Calculated properties

compound; space group; case; method; bulk modulus [GPa]; observed
MgSnSSe; R3m; -; DFT (LDA); 67; -
cubic perovskite KBiO3; Pm-3m; -; DFT-PBE; 83; -
RuCoNi; I4mm; -; PET-OMat-S (machine-learned potential); 187; -
L12 Fe₃Pd; -; -; SevenNet-l3i5 (machine-learned potential); 143; -
TiMo; Cmmm; -; optB88-vdW; 179; -
Zn₂SSe; P4̄m2; -; Stillinger-Weber (force field); 84; -
CoCuAl₂; Fm3̄m; -; PET-OMat-S (machine-learned potential); 145; -
SnGe₄C; C2; -; SevenNet-l3i5 (machine-learned potential); 32; -
MgSn₃O₄; Cm; -; PBE+D3(BJ); 36; -
BaCa2Bi2; Cmc21; -; MACE-MPA-0 (machine-learned potential); 28; -
CdZnP4; F222; on the lattice of CdZnAs4; PET-OMat-S (machine-learned potential); 18; -
RbGaF₄; I4̄m2; at the lattice parameters of CsGaF₄; PET-MAD-S 1.6 (machine-learned potential); 8; -
PtCoSi₄; R3̄m; -; PET-OMat-S (machine-learned potential); 163; -
TiMoN₂; Pmm2; -; PET-MAD-S 1.6 (machine-learned potential); 251; -
Cd₃SeTe₂; Imm2; at the lattice parameters of Hg₃SeTe₂; PET-OMat-S (machine-learned potential); 33; -
zinc-blende GaAs; F-43m; -; GFN1-xTB (tight binding); 56; bulk modulus 75.3 GPa (298 K, adiabatic)